- MgZrRh (Pnma), (100) surface, 11.1 Å film: r2SCAN+SOC work function 3.7 eV
- Ta2Mo3S5Se5 (Cm), sheet, 1 layer: rVV10 (remark: doubtful) work function 5.6 eV
- Mg2 Pt1 Sr1 (001) surface (Cmcm, No. 63), 12.2 Å film: v2-sregTM work function 3.4 eV
- Pd5 Si1 Zn2 (100) surface (Pbam, No. 55), 5.4 Å film: DFT (r2SCAN) work function 4.4 eV
- Ag1 La2 Si1 (010) surface (P21/m, No. 11), 8.8 Å film: DFT-PBEsol work function 3.0 eV
- Pd7CuAs2 (I4/mmm), (100) surface, 5.9 Å film: DFT-PBEsol work function 4.7 eV
- Ni1 Pt1 Ti1 Zn1 (100) surface (I-4m2, No. 119), 7.6 Å film: DFT-PBEsol work function 4.6 eV
- Hf2Se3 (P21/m), (010) surface, 3.7 Å film: DFT (r2SCAN) work function 4.4 eV
- Cu8 Ge1 (100) surface (I4/mmm, No. 139), 7.6 Å film: r2SCAN+SOC work function 4.5 eV
- Cu1 Ga3 In1 (010) surface (P21/m, No. 11), 7.8 Å film: DFT (r2SCAN) work function 4.3 eV
- FeCoPt2 (Cm), (010) surface, 6.7 Å film: vdW-DF-cx work function 4.5 eV
- Nb6WRh (I4/mmm), (100) surface, 11.4 Å film: HSE12 work function 4.4 eV
- Zr3Se, (110) film, about 8 Å thick: DFT-PBEsol work function 3.3 eV
- Co2 Hf2 Ir1 (100) surface (P4/mbm, No. 127), 9.9 Å film: DFT-PBEsol work function 3.7 eV
- Al1 Ca1 Pt1 (10-10) surface (P-62m, No. 189), 11.8 Å film: DFT (r2SCAN) work function 2.6 eV
- Ag1 Au1 Sc1, (110)-oriented slab, about 7 Å thick: GAM work function 4.0 eV